| Formula | Case | Theory | Remark | TS energy relative to separated reactants [eV] | Surface reaction barrier starting from the adsorbed state [eV] |
|---|---|---|---|---|---|
| a-HfO2 (6.7 OH/nm²) | reaction [C8H17S]* + HfCp(NMe2)3 → NMe2* + [C8H17S]Hf(C5H5)(NMe2)2 (HfCp(NMe2)3 = (cyclopentadienyl)tris(dimethylamido)hafnium) at a full inhibitor layer of 1-octanethiol (bound by OctSH + OH* → C8H17S* + H2O; 4.2 per nm²), slab cell with a surface area of 1.19 nm² | HSE06-D3(BJ)//r²SCAN+rVV10 | not checked against measurements; from a constrained structure, not a true saddle; one patch of a glass that a learned potential made | 3.58 | 4.25 |